Within HSE12, hexagonal Au1 Sc3 Si2 Y3 in #189 is found to have a theoretical bandgap of 0.0 eV.
full-Heusler MnCo2Si (+4.5% biaxial strain in the (110) plane) was studied in DFT (r2SCAN), where its theoretical bandgap equals 0.0 eV. As measured, unstrained MnCo2Si (full-Heusler, Fm-3m) has a band gap of 0 eV (metallic, no gap).
monoclinic Lu1 O6 Sc2 Sn3 in #12 was studied in DFT (PBEsol), where its theoretical bandgap equals 0.0 eV.
Within hybrid DFT (HSE06), Nb3Mo2Ru in P4/mmm is found to have a theoretical bandgap of 0.0 eV.
tetragonal Mg2 Se1 Te1 in #122 (at 4.5 GPa) was studied in HLE16, where its theoretical bandgap equals 3.8 eV.
hexagonal Cd5 Pt1 in #187 was studied in HISS, where its theoretical bandgap equals 0.0 eV.
Within DFT (r2SCAN), orthorhombic Mo2 Si6 V1 in #21 (on the lattice of Ti2VSi6) is found to have a theoretical bandgap of 0.0 eV.
Within DFT (PBEsol), monoclinic Ag1 Au3 Pd6 Sn2 in #8 is found to have a theoretical bandgap of 0.0 eV.
Within HISS, monoclinic Al3 As4 Ga2 In1 Sb2 in #8 (-1.5% uniaxial strain along [100]) is found to have a theoretical bandgap of 1.2 eV.
Within GW (G0W0@r2SCAN), rhombohedral Cd3 Hg1 S3 Te1 in #160 is found to have a theoretical bandgap of 1.2 eV.
hexagonal As1 Hf1 Nb1 P1 in #186 (on the lattice of HfZrAsP) was studied in DFT (PBEsol), where its theoretical bandgap equals 0.0 eV.
cubic Mg1 Rh1 Ti1 Tl1 in #216 was studied in hybrid DFT (HSE06), where its theoretical bandgap equals 0.8 eV.
Within hybrid DFT (HSE06), stannite-type copper cadmium tin selenide (-1.2% biaxial strain in the (100) plane) is found to have a theoretical bandgap of 0.7 eV. As measured, unstrained Cu2CdSnSe4 (tetragonal, I-42m) has a band gap of 0.96 eV.
Within hybrid DFT (HSE06), tetragonal Au4 Ga2 La5 Y1 in #107 is found to have a theoretical bandgap of 0.0 eV.
Within MS2, orthorhombic As1 Be4 K4 P3 in #44 is found to have a theoretical bandgap of 1.3 eV.
Within PBEsol0+SOC, Ag2ScInS4 in I-4 (+1.2% shear strain between [001] and [100]) is found to have a theoretical bandgap of 3.2 eV.
Within hybrid DFT (HSE06), Pd2AuSbSn in P3m1 is found to have a theoretical bandgap of 0.0 eV.
rhombohedral Bi1 In3 S2 Te4 in #160 was studied in HSE06+D3(BJ), where its theoretical bandgap equals 0.2 eV.
tetragonal Mo1 Nb1 Si3 Ti3 in #99 (on the lattice of Ti3NbMoAl3) was studied in DFT (PBEsol), where its theoretical bandgap equals 0.0 eV.
Within DFT (r2SCAN), Hf2NbRh6Zn3 in Immm (-2.25% uniaxial strain along [010]) is found to have a theoretical bandgap of 0.0 eV.
Within hybrid DFT (HSE06), monoclinic Cd1 Se1 Sn1 Te1 in #6 (on the lattice of SnGeSeTe) is found to have a theoretical bandgap of 0.0 eV.
monoclinic Cs1 H2 O3 P1 S1 in #8 was studied in DFT (r2SCAN), where its theoretical bandgap equals 5.2 eV.
orthorhombic Ge3 Pb1 in #63 was studied in DFT-LDA, where its theoretical bandgap equals 0.0 eV.
Within HSEsol+SOC, cubic Cu1 Ga1 Ir1 Pd1 in #216 (+1% biaxial strain in the (001) plane) is found to have a theoretical bandgap of 0.0 eV.
monoclinic O5 Sc2 Sr2 in #12 (at 5 GPa) was studied in hybrid DFT (HSE06), where its theoretical bandgap equals 4.9 eV.
zinc-blende aluminum monophosphide (+1% biaxial strain in the (110) plane, other dimensions held) was studied in hybrid DFT (HSE06), where its theoretical bandgap equals 2.3 eV. As measured, unstrained AlP (sphalerite, F-43m) has a band gap of 2.5 eV (298 K).
orthorhombic Rh5 Ti1 in #65 (+2% uniaxial strain along [001], other dimensions held) was studied in HISS, where its theoretical bandgap equals 0.0 eV.
Within HSE06+D3(BJ), rhombohedral BSe (boron monoselenide) in #166 is found to have a theoretical bandgap of 2.5 eV.
Within PBEsol0+SOC, CaAsH in P21/m is found to have a theoretical bandgap of 1.4 eV.
Within optB88-vdW, tetragonal As1 Ba1 Pt2 in #122 is found to have a theoretical bandgap of 0.0 eV.
Within HISS, tetragonal Ir3 W2 Zn1 in #123 is found to have a theoretical bandgap of 0.0 eV.
Within evGW0@r2SCAN, orthorhombic As2 Ga1 In2 Sb1 in #44 is found to have a theoretical bandgap of 0.5 eV.